DFT results

Calculations on bis(ethylcyclopentadienyl)ruthenium adsorbed on a full inhibitor layer of 1,2,4-triazole (bound by triazole + OH* → C2H2N3* + H2O; 3.4 per nm²), less one molecule per cell, on amorphous SiO2 surface bearing 4.1 OH groups per nm² (1.45 nm² cell, gas at 10 Pa) with transition-state theory on ωB97M-V//r2SCAN+rVV10 (remark: not checked against measurements; one patch of a glass that a learned potential made; the slab has a lower form; with estimated vibrations) yield a log10 of the equilibrium fractional coverage by the intact molecule, ignoring reactions (250 °C) of -5.8.